First-principles data

crystal & symmetry & theory & result \\
\hline
AgPt4Y & F-43m & r2SCAN meta-GGA & Drude plasma energy ħΩ_p 4.96 eV; Fermi velocity vF (rms) 4.42 ×10⁵ m/s; ρλ 10.9 ×10⁻¹⁶ Ω m² \\
Co3RuZr4 & Pmmm & r2SCAN meta-GGA & Drude plasma energy ħΩ_p 4.47 eV; Fermi velocity vF (rms) 4.76 ×10⁵ m/s; ρλ 12.7 ×10⁻¹⁶ Ω m²; minimum plasma frequency 4.21 eV; maximum Drude plasma frequency 4.66 eV; ρ × λ (best axis) 11.9 ×10⁻¹⁶ Ω m² \\
BaGeSi & Pmmm & r2SCAN meta-GGA & Drude plasma energy ħΩ_p 3.43 eV; Fermi velocity vF (rms) 6.07 ×10⁵ m/s; ρλ 26.5 ×10⁻¹⁶ Ω m²; minimum plasma frequency 2.52 eV; maximum Drude plasma frequency 4.01 eV; ρ × λ (best axis) 18.9 ×10⁻¹⁶ Ω m² \\
Ta13W3 & Amm2 & r2SCAN meta-GGA & Drude plasma energy ħΩ_p 6.95 eV; Fermi velocity vF (rms) 5.54 ×10⁵ m/s; ρλ 5.92 ×10⁻¹⁶ Ω m²; minimum plasma frequency 6.89 eV; maximum Drude plasma frequency 7.06 eV; ρ × λ (best axis) 5.71 ×10⁻¹⁶ Ω m² \\
Ga12Al6Ge & R-3 & r2SCAN meta-GGA & Drude plasma energy ħΩ_p 6.32 eV; Fermi velocity vF (rms) 8.73 ×10⁵ m/s; ρλ 11.4 ×10⁻¹⁶ Ω m²; minimum plasma frequency 6.30 eV; maximum Drude plasma frequency 6.37 eV; ρ × λ (best axis) 11.2 ×10⁻¹⁶ Ω m² \\
Ga9In2Sn & P4/mmm & r2SCAN meta-GGA & Drude plasma energy ħΩ_p 9.91 eV; Fermi velocity vF (rms) 13.8 ×10⁵ m/s; ρλ 7.38 ×10⁻¹⁶ Ω m²; minimum plasma frequency 9.76 eV; maximum Drude plasma frequency 9.99 eV; ρ × λ (best axis) 7.19 ×10⁻¹⁶ Ω m² \\
Mg8Ir2Au & C2/m & r2SCAN meta-GGA & Drude plasma energy ħΩ_p 4.48 eV; Fermi velocity vF (rms) 6.43 ×10⁵ m/s; ρλ 16.7 ×10⁻¹⁶ Ω m²; minimum plasma frequency 4.03 eV; maximum Drude plasma frequency 4.90 eV; ρ × λ (best axis) 13.9 ×10⁻¹⁶ Ω m² \\
Pd3Pt4Cu & C2/m & r2SCAN meta-GGA & Drude plasma energy ħΩ_p 4.68 eV; Fermi velocity vF (rms) 3.06 ×10⁵ m/s; ρλ 8.13 ×10⁻¹⁶ Ω m²; minimum plasma frequency 4.08 eV; maximum Drude plasma frequency 4.97 eV; ρ × λ (best axis) 7.06 ×10⁻¹⁶ Ω m² \\
Fe11LaMo & Imm2 & r2SCAN meta-GGA & Drude plasma energy ħΩ_p 2.06 eV; Fermi velocity vF (rms) 1.87 ×10⁵ m/s; ρλ 24.3 ×10⁻¹⁶ Ω m²; minimum plasma frequency 1.83 eV; maximum Drude plasma frequency 2.29 eV; ρ × λ (best axis) 20.5 ×10⁻¹⁶ Ω m² \\
Al2Ir3Ti2 & R-3m & r2SCAN meta-GGA & Drude plasma energy ħΩ_p 3.37 eV; Fermi velocity vF (rms) 4.13 ×10⁵ m/s; ρλ 19.2 ×10⁻¹⁶ Ω m²; minimum plasma frequency 3.19 eV; maximum Drude plasma frequency 3.46 eV; ρ × λ (best axis) 18.8 ×10⁻¹⁶ Ω m² \\
Hg3Y & P63/mmc & r2SCAN meta-GGA & Drude plasma energy ħΩ_p 5.14 eV; Fermi velocity vF (rms) 7.22 ×10⁵ m/s; ρλ 14.0 ×10⁻¹⁶ Ω m²; minimum plasma frequency 5.05 eV; maximum Drude plasma frequency 5.19 eV; ρ × λ (best axis) 13.8 ×10⁻¹⁶ Ω m² \\
Cu3Pd2Y & P6/mmm & r2SCAN meta-GGA & Drude plasma energy ħΩ_p 4.60 eV; Fermi velocity vF (rms) 6.32 ×10⁵ m/s; ρλ 16.0 ×10⁻¹⁶ Ω m²; minimum plasma frequency 4.29 eV; maximum Drude plasma frequency 5.17 eV; ρ × λ (best axis) 12.8 ×10⁻¹⁶ Ω m² \\